Calculated properties

Formula  Space group  System  Method  Remark  e²qQ/h of ²⁷Al [MHz]  Spin-up minus spin-down electron count in the atom's Voronoi cell [electrons]
α-aluminium oxide  R-3c, #167  F_O-Hᵢ complex, charge -1, spin 1/2, about C1 symmetry, nucleus: Al with 1 H at 1.58 Å and 5 O at 1.88 to 2.15 Å, 3.6 Å from the atom with the most spin  r2SCAN on HSE06 geometries  this charge is never the stable one  -14.3  0.041